With DFT (r2SCAN), we obtain for a pair made of sulfur incorporated on the oxygen sublattice and the fluorine interstitial in alpha-quartz silica (charge +1) a Bader charge of Si (one atom 3.1 Å from the defect's centre) of 3.24 e, a Bader charge of O (mean over 2 atoms 3.3 Å from the defect's centre) of -1.61 e and a Bader charge of O (mean over 3 atoms 3.4 Å from the defect's centre) of -1.61 e. Calculations on arsenic incorporated on the nitrogen sublattice in beta-silicon nitride (charge 0, on the N site with 3 Si at 1.73 to 1.74 Å) with DFT (r2SCAN) yield a Bader charge of Si (mean over 2 atoms 2.2 Å from the defect's centre, the lower in value of 2 sorts there) of 2.83 e, a Bader charge of Si (one atom 2.2 Å from the defect's centre, the higher in value of 2 sorts there) of 2.89 e, a Bader charge of N (mean over 4 atoms 2.8 Å from the defect's centre) of -2.30 e, a Bader charge of Si (one atom 2.9 Å from the defect's centre) of 3.07 e, a Bader charge of N (mean over 2 atoms 3.1 Å from the defect's centre) of -2.31 e and a Bader charge of N (mean over 3 atoms 3.4 Å from the defect's centre) of -2.32 e. Calculations on a Si atom (in C3H9OSi; bonded to O and 3 C) of reacted SiMe3(OMe) (split into C3H9OSi (on Si) and CH3 (on Si)) on clean (100) surface of silicon with p(2×2) ordering of buckled dimers (coverage 0.85 per nm²) with r2SCAN on r2SCAN+rVV10 geometries (remark: other products may be lower) yield a Bader charge of Si (ground state) of 2.91 e, a Bader charge of Si (with the core hole, counting its charge) of 2.17 e and an adsorbate's gain of Bader electrons with the core hole (which overstates the charge transfer) of 0.15. With DFT (r2SCAN), we obtain for a pair made of fluorine incorporated on the oxygen sublattice and phosphorus incorporated on the silicon sublattice in Si2N2O (disilicon dinitride oxide) (space group Cmc2_1) (charge 0) a Bader charge of Si (one atom 3.2 Å from the defect's centre) of 3.12 e, a Bader charge of N (one atom 3.8 Å from the defect's centre) of -2.31 e, a Bader charge of N (one atom 3.9 Å from the defect's centre) of -2.31 e, a Bader charge of O (one atom 3.9 Å from the defect's centre) of -1.64 e, a Bader charge of O (one atom 4.1 Å from the defect's centre) of -1.65 e and a Bader charge of N (one atom 4.3 Å from the defect's centre) of -2.31 e. Calculations on a Si atom (in C4H13NSi2; bonded to N and 3 C) of reacted SiMe3(NHSiMe3) (split into C4H13NSi2 (on Rh) and 2 × CH3 (on Rh)) on bare Rh(111) (coverage 1.01 per nm²) with r2SCAN on r2SCAN+rVV10 geometries (remark: other products may be lower; the hole is probably overscreened in this small cell) yield a Bader charge of Si (with the core hole, counting its charge) of 2.11 e and an adsorbate's gain of Bader electrons with the core hole (which overstates the charge transfer) of 0.61. With DFT (r2SCAN), we obtain for a pair made of fluorine incorporated on the carbon sublattice and the oxygen interstitial in 4H-silicon carbide (4H polytype, charge +1, on the C site with 4 Si at 1.89 Å) a Bader charge of Si (mean over 2 atoms 3.5 Å from the defect's centre) of 2.74 e. Calculations on a surface Si atom (bonded to 4 Ni, and to O of the adsorbate; 0.1 Å above the adsorbate-free surface's top heavy atom) beside intact adsorbed W(CO)6 on bare NiSi(010), in the setting Pnma, whose b is the shortest axis (coverage 0.89 per nm²) with r2SCAN on r2SCAN+rVV10 geometries (remark: the thin slab distorts; the surface is metastable, as it has a lower form; a bond of the surface opens) yield a Bader charge of Si (ground state) of 0.99 e and a Bader charge of Si (with the core hole, counting its charge) of 0.29 e. With r2SCAN on r2SCAN+rVV10 geometries, we obtain for a surface Si atom (bonded to H, Si and Ge, and to F of the adsorbate; level with the adsorbate-free surface's top heavy atom) beside reacted NF3 (split into F2N (on Ge) and F (on Si)) on hydrogen-passivated Si0.5Ge0.5(100)-2×1 surface (one H on each dimer atom) (coverage 0.82 per nm²) (remark: one random arrangement of the alloy; other products may be lower) a Bader charge of Si (ground state) of 1.51 e and a Bader charge of Si (with the core hole, counting its charge) of 0.71 e. Calculations on a Si atom (in C3H9Si; bonded to 3 C, and to Si of the surface) of reacted SiMe3Cl (split into C3H9Si (on Si and Ti) and Cl (on Ti)) on bare TiSi2 (001) substrate (C54 phase) (coverage 0.64 per nm²) with r2SCAN on r2SCAN+rVV10 geometries (remark: the thin slab distorts; the surface is metastable, as it has a lower form; other products may be lower) yield a Bader charge of Si (ground state) of 2.05 e, a Bader charge of Si (with the core hole, counting its charge) of 0.98 e and an adsorbate's gain of Bader electrons with the core hole (which overstates the charge transfer) of 0.99.